{"compound": "CuPt3Fe2", "space_group": "No. 123", "method": "r²SCAN", "mean interband ε2 from 800 to 2500 nm": 25}
{"compound": "Ag3Bi3GeS8", "space_group": "R-3m", "method": "r²SCAN", "field gradient Vzz (Ag) [×10²¹ V/m²]": 1.33, "field gradient's asymmetry (Ag)": 0.87, "field gradient Vzz (Bi) [×10²¹ V/m²]": 6.10, "field gradient's asymmetry (Bi)": 0.55, "quadrupole coupling size (Bi) [MHz]": 62.3, "highest NQR line (Bi) [MHz]": 10.1}
{"compound": "AlGaMgO4", "space_group": "No. 91", "method": "r²SCAN", "distance to the next valence band [eV]": 0.00}
{"compound": "ScNiSrSe3", "space_group": "No. 63", "method": "r²SCAN", "quadrupole coupling size (Ni) [MHz]": 39.3, "highest NQR line (Ni) [MHz]": 19.9, "field gradient Vzz (Sc) [×10²¹ V/m²]": 0.82, "field gradient's asymmetry (Sc)": 0.09, "quadrupole coupling size (Sc) [MHz]": 4.34, "highest NQR line (Sc) [MHz]": 0.929}
{"compound": "ferroelectric TaLiO3", "space_group": "No. 161", "method": "r²SCAN", "shear modulus [GPa]": 92.7, "Young's modulus [GPa]": 226, "Poisson ratio": 0.22, "density [g/cm³]": 7.45, "hydrostatic bulk modulus [GPa]": 132, "universal anisotropy index": 0.07, "lab value": "shear modulus 92.02 GPa (trigonal, 298 K, Hill average of single-crystal elastic constants), Young's modulus 200 GPa (approximate value), Poisson's ratio 0.207 (trigonal, 298 K, Hill average of single-crystal elastic constants), density 7450 kg/m³ (single crystal, trigonal 3m), bulk modulus 126.36 GPa (trigonal, 298 K, adiabatic, Hill average of single-crystal elastic constants)"}
{"compound": "LaMnNiC2", "space_group": "I-4m2", "method": "r²SCAN", "volume [Å³/atom]": 12}
{"compound": "Bi3O5", "space_group": "P-1", "method": "r²SCAN", "elastic constant (C45) [GPa]": 4.0, "elastic constant (C46) [GPa]": 2.4, "elastic constant (C56) [GPa]": 8.2}
{"compound": "C12H12CuN12", "space_group": "C2/c", "method": "r2SCAN+rVV10", "bulk modulus [GPa]": 18}
{"compound": "InZr2Sc", "space_group": "No. 139", "method": "r²SCAN", "reflectance (450 nm) [%]": 57, "reflectance (550 nm) [%]": 55, "reflectance (633 nm) [%]": 60, "reflectance (650 nm) [%]": 60}
{"compound": "Pt3Ba7", "space_group": "No. 186", "method": "r²SCAN", "volume [Å³/atom]": 40}
{"compound": "PbHgGdLi", "space_group": "No. 216", "method": "r²SCAN", "volume [Å³/atom]": 24}
{"compound": "Al2GaKI8", "space_group": "No. 147", "method": "r2SCAN+rVV10", "mean Bader basin volume (K) [Å³]": 28.9, "mean Bader basin volume (Ga) [Å³]": 24.1, "mean Bader basin volume (Al) [Å³]": 6.8, "mean Bader basin volume (I) [Å³]": 53.6}